Computed values

We ran r²SCAN+rVV10 on C$_{8}$H$_{10}$I$_{2}$ in C2/c, No. 15 and found that its average Bader volume of C is 10.0 Å^3, its average Bader volume of H is 7.1 Å^3 and its average Bader volume of I is 45.3 Å^3.
We ran r²SCAN on BaLa$_{4}$Mg$_{5}$ in P4/mmm, No. 123 and found that its formation enthalpy is -0.10 eV/atom.